Calculated properties

| Compound | Space group | Functional | Remark | Mixing energy relative to Bi2SiO5 and Sb2SiO5 in the Cmc21 structure [meV/atom] |
|---|---|---|---|---|
| BiSb3Si2O10 | P1 | HSE06 | doubtful: it includes the strain energy of another functional's geometry | -0.982 |